Simulation summary

Within r2SCAN meta-GGA, AlBa<sub>2</sub>Ge<sub>2</sub> in Ibam, no. 72 is found to have a net magnetic moment μ of 0.00 μ_B/atom.
Within r2SCAN meta-GGA, Be<sub>2</sub>CuGaTe<sub>4</sub> in I-4, no. 82 is found to have an ion-clamped dielectric constant (r²SCAN) of 8.65.
Within r2SCAN+rVV10, Sc<sub>3</sub>Si<sub>5</sub> in P-62m, no. 189 is found to have a G of 81 GPa and a Young's modulus (Y) of 193 GPa.
Within r2SCAN meta-GGA, the (331) Heusler AlPd<sub>2</sub>Sc surface in Fm-3m, no. 225 is found to have a work function φ of 3.67 eV.